Computed values

Zr3Ru (Immm) by HSE06 hybrid DFT (remark: without LO-TO splitting) -> maximum zone-center phonon frequency (no LO-TO splitting) 215 1/cm
hexagonal TaSi₂ by HSE06 hybrid DFT (remark: without LO-TO splitting) -> maximum zone-center phonon frequency (no LO-TO splitting) 417 1/cm
Rb₂HfCl₂I₄ (C2/m), +1% uniaxial strain along [100], other dimensions held by HSE06 hybrid DFT (remark: without LO-TO splitting) -> maximum zone-center phonon frequency (no LO-TO splitting) 287 1/cm
In₂PbGeTe₂ (Cm), +3% biaxial strain in the (001) plane by r2SCAN+rVV10 (remark: doubtful: differences from other cells or methods may come from unequal k-meshes, smearings or other settings; without LO-TO splitting) -> maximum zone-center phonon frequency (no LO-TO splitting) 219 1/cm